r2SCAN gives Y4Fe4Al (space group C2/m) an elastic stiffness C44 of 49.2 GPa, an elastic stiffness C55 of 31.0 GPa, an elastic stiffness C66 of 37.6 GPa, an elastic stiffness C15 of -0.3 GPa, an elastic stiffness C25 of -5.4 GPa and an elastic stiffness C35 of 0.1 GPa.

r2SCAN gives C3Ti2W (space group C2/m, monoclinic) an elastic stiffness C46 of 30.2 GPa.

r2SCAN+rVV10 gives C10H13NO6 (space group P1, triclinic) an elastic stiffness C44 of 4.3 GPa, an elastic stiffness C55 of 5.0 GPa, an elastic stiffness C66 of 10.4 GPa, an elastic stiffness C14 of 1.2 GPa, an elastic stiffness C15 of -0.9 GPa and an elastic stiffness C16 of 0.3 GPa.

r2SCAN predicts that Cu2In2Pd2TiZr (space group P-4m2, tetragonal) has an elastic stiffness C11 of 225 GPa, an elastic stiffness C12 of 74.2 GPa, an elastic stiffness C13 of 132 GPa, an elastic stiffness C33 of 166 GPa, an elastic stiffness C44 of 70.9 GPa and an elastic stiffness C66 of 16.8 GPa.

r2SCAN gives ZnTa2(P2O7)3 (space group P21/c) an elastic stiffness C46 of 4.4 GPa.

r2SCAN predicts that GaLa2Si3Zn4 (space group P-4m2, tetragonal) has an elastic stiffness C11 of 130 GPa, an elastic stiffness C12 of 56.6 GPa, an elastic stiffness C13 of 62.9 GPa, an elastic stiffness C33 of 149 GPa, an elastic stiffness C44 of 65.9 GPa and an elastic stiffness C66 of 49.4 GPa.

r2SCAN+rVV10 gives tin telluride (space group Pm-3m, cubic) an elastic stiffness C11 of 77.5 GPa, an elastic stiffness C12 of 29.8 GPa and an elastic stiffness C44 of 1.1 GPa.

r2SCAN+U predicts that MnNi2O24P6Ti3 (space group R3, rhombohedral) has an elastic stiffness C15 of -1.1 GPa.

r2SCAN predicts that Ge6Pd7Sc4 (space group Im-3m, cubic) has an elastic stiffness C11 of 198 GPa, an elastic stiffness C12 of 101 GPa and an elastic stiffness C44 of 58.3 GPa.

r2SCAN predicts that CaAuGa6 (space group P4/mmm) has an elastic stiffness C11 of 72.0 GPa, an elastic stiffness C12 of 60.5 GPa, an elastic stiffness C13 of 65.9 GPa, an elastic stiffness C33 of 104 GPa, an elastic stiffness C44 of 18.5 GPa and an elastic stiffness C66 of 13.9 GPa.

r2SCAN predicts that Si2WZr2 (space group P4/mbm, tetragonal) has an elastic stiffness C11 of 328 GPa, an elastic stiffness C12 of 134 GPa, an elastic stiffness C13 of 113 GPa, an elastic stiffness C33 of 263 GPa, an elastic stiffness C44 of 145 GPa and an elastic stiffness C66 of 123 GPa.

r2SCAN predicts that Co2Ga7Mg3 (space group C2/c, monoclinic) has an elastic stiffness C44 of 56.6 GPa, an elastic stiffness C55 of 53.3 GPa, an elastic stiffness C66 of 34.8 GPa, an elastic stiffness C15 of 15.6 GPa, an elastic stiffness C25 of -6.0 GPa and an elastic stiffness C35 of 0.4 GPa.